Calculated properties

rev-vdW-DF2 gives the band of the umbrella of SiH3 bonded to Ge (one mode per cell) at the reacting site after the step SiH3CH3(g) → SiH3* + CH3* (at neighbouring atoms of two dimers in one row (bare Ge and bare Ge)) on Si(001)-2×1 with all other surface sites capped by H (2.4 nm² cell) (remark: the product may have lower forms) a harmonic frequency ω of 827 cm⁻¹.